First-principles data

Calculations on Cd1 Cu1 Sc1 Te4 Tl2 in P3m1, No. 156 (temperature: 300) with derived from AMSET without the carriers' screening of phonons (r2SCAN's bands fitted to HSE06's, with spin-orbit coupling), and from the phonons' Boltzmann equation (r2SCAN) yield a figure of merit zT at 600 K and optimal hole doping, with κl scaled from its 300 K value of 0.69.